Calculated properties

compound	symmetry	theory	N(E) within ~0.4 eV of E<sub>F</sub> [states/eV per atom]	ΔE<sub>mix</sub> vs. Pnma TiSi and Pnma TaSi [meV per atom]
TaTi<sub>3</sub>Si<sub>4</sub>	Cmc2<sub>1</sub>	HSE12s+SOC	0.364	-19.12